DFT results

H-terminated Si(111) with one H per top-layer Si atom, etch step (*Si)GeH2(OH) + HF(g) → *SiH + GeH2F(OH)(g) (HF breaking the last Ge-Si back bond), simulation cell with a 1.15 nm² cross-section parallel to the surface; transition-state theory on HSE06-D3(BJ)//r2SCAN+rVV10 (remark: r2SCAN+rVV10 missed its lab check on barriers); log10 of the reaction rate per free site (s⁻¹) from the gas at 1 Torr and 25 °C -23.1; log10 of the reaction rate per free site (s⁻¹) from the gas at 1 Torr and 250 °C -12.1; log10 of the reaction rate per free site (s⁻¹) from the gas at 1 Torr and 600 °C -6.1; common logarithm of the elementary-step rate constant in s⁻¹ at 25 °C, referenced to the adsorbed state -21.1; common logarithm of the elementary-step rate constant in s⁻¹ at 250 °C, referenced to the adsorbed state -6.7; common logarithm of the elementary-step rate constant in s⁻¹ at 600 °C, referenced to the adsorbed state 1.0